Zn5Pt4Ni (No. 123) was studied in r²SCAN, where its unscreened free-electron (Drude) plasma energy equals 6.76 eV, its smallest principal Drude plasma energy ħω_p equals 6.44 eV, its plasmonic quality factor −ε_1/ε_2 at 633 nm equals 0.40, its total solar absorptance of an opaque surface equals 35 %, its T_vis of a 10 nm film equals 30 % and its width of the hyperbolic frequency range equals 0.00 eV.
Pt2PdSr2 (No. 71) was studied in r²SCAN, where its unscreened free-electron (Drude) plasma energy equals 3.35 eV, its smallest principal Drude plasma energy ħω_p equals 2.48 eV, its total solar absorptance of an opaque surface equals 51 %, its T_vis of a 10 nm film equals 41 %, its width of the hyperbolic frequency range equals 0.00 eV and its absorptive part ε_2 of the interband dielectric function averaged from 800 to 2500 nm equals 24.
Within r²SCAN, V5Al3 (I4/mmm) is found to have an unscreened free-electron (Drude) plasma energy of 3.26 eV, a smallest principal Drude plasma energy ħω_p of 3.12 eV, an energy of the lowest plasmon mode of 18.46 eV, a total solar absorptance of an opaque surface of 41 %, a T_vis of a 10 nm film of 19 % and a width of the hyperbolic frequency range of 0.00 eV.
Within r²SCAN, Sc2RuRh (Fm-3m) is found to have an unscreened free-electron (Drude) plasma energy of 6.46 eV, an energy of the lowest plasmon mode of 10.90 eV, a plasmonic quality factor −ε_1/ε_2 at 633 nm of 0.28, a total solar absorptance of an opaque surface of 42 %, a T_vis of a 10 nm film of 40 % and an absorptive part ε_2 of the interband dielectric function averaged from 800 to 2500 nm of 20.